Computed values

According to r2SCAN+rVV10, Cd₈Te₇Se(3 3 1) [F4̄3m] has a surface energy γ of 0.47 J/m2. At the DFT-r2SCAN level, Zr₅Sb₃N(0001) [P6₃/mcm] shows a surface energy γ of 1.16 J/m2. According to DFT-r2SCAN, langasite-type La₃Ga₅SnO₁₄(112̄1) has a surface energy γ of 1.11 J/m2. According to DFT-r2SCAN, Hf₂NiP(1 0 1̄) [P2₁/m] (no spin) has a surface energy γ of 1.90 J/m2.